According to r2SCAN, orthorhombic BaVS3 has an electronic density of states near the Fermi level (within about 0.2 eV) of 0.381 states/eV per atom, a degree of spin polarisation around E_F of 67.26 % and a largest local spin magnetic moment μ_spin of 0.912 Bohr magnetons.
According to PBEsol, SnGeSi4N8 (Pm) (-1% strain applied along the [100] axis) (remark: doubtful) has a directional harmonic mean hole mass ⟨1/m_h*⟩⁻¹ of 1.501 m₀.
According to PBEsol, AlB4P5 (Imm2) (remark: doubtful: the gap is so narrow that the bands may be inverted) has a directional harmonic mean hole mass ⟨1/m_h*⟩⁻¹ of 0.340 m₀.
At the rVV10 level, Fe6Co2PdNi (P4mm) (remark: doubtful: it includes the strain energy of another functional's geometry) shows a ΔE_f of 0.0 eV atom⁻¹.